ordered In₀.₅Ga₀.₅Se, ultrathin sheet, uniaxial strain of +3.2% parallel to the shortest primitive vector, no Poisson relaxation
functional: PBE
remark: doubtful
ionization energy: 5.79 eV

Ge2 Sc2 Se5, ultrathin sheet, both in-plane lattice constants changed by +1%
functional: r2SCAN+rVV10
ionization energy: 5.89 eV